Crystal	Method	Remark	Step-foot adsorption energy, E_ads = E(slab+atom) − E(slab) − E(atom) [eV]
single adatom of In at a step of type A (square microfacet) on Co(0001)	RPBE	the same calculation in r2SCAN+rVV10 missed its lab check on metal adatoms	-2.842
Mo monomer at a close-packed step on V(110)	RPBE	the same calculation in r2SCAN+rVV10 missed its lab check on metal adatoms; the adatom is metastable, as it's lower once it enters or rearranges the surface; the program warned about an electronic state	-5.420
lone Sn adatom on stepped Pt(111) at the B step (triangular microfacet)	RPBE	the same calculation in r2SCAN+rVV10 missed its lab check on metal adatoms; the program warned about an electronic state	-4.795
a single Ag adatom at a close-packed step of Rh(100)	GGA-PBEsol	the same calculation in r2SCAN+rVV10 missed its lab check on metal adatoms	-3.450
Ta monomer at a close-packed step on Cu(100)	GGA-PBEsol	the same calculation in r2SCAN+rVV10 missed its lab check on metal adatoms; the adatom is metastable, as it's lower once it enters or rearranges the surface; functionals disagree on its spin	-6.133
a single Al adatom at an A step (with a square microfacet), with Sb in every second site of its edge, of Al(111)	RPBE	the same calculation in r2SCAN+rVV10 missed its lab check on metal adatoms; the adatom is metastable, as it's lower once it enters or rearranges the surface; the added element's arrangement is assumed	-2.830
a single In adatom at a B step (with a triangular microfacet) of Pd(111)	RPBE	the same calculation in r2SCAN+rVV10 missed its lab check on metal adatoms; the slab's magnetism may be an artefact	-3.627
lone Ti adatom on stepped Mg(0001) at the B step (triangular microfacet)	RPBE	the same calculation in r2SCAN+rVV10 missed its lab check on metal adatoms; the adatom is metastable, as it's lower once it enters or rearranges the surface	-2.758
single adatom of Sn at a step of type A (square microfacet) on Ni(111)	RPBE	the same calculation in r2SCAN+rVV10 missed its lab check on metal adatoms	-4.331
a single Ta adatom at a B step (with a triangular microfacet) of Os(0001)	GGA-PBEsol	the same calculation in r2SCAN+rVV10 missed its lab check on metal adatoms	-9.394
lone Au adatom on stepped Ru(0001) at the B step (triangular microfacet)	RPBE	the same calculation in r2SCAN+rVV10 missed its lab check on metal adatoms	-3.045
a single Pt adatom at an A step (with a square microfacet) of Zn(0001)	r2SCAN+rVV10	this method missed its lab check on metal adatoms; the adatom is metastable, as it's lower once it enters or rearranges the surface	-6.156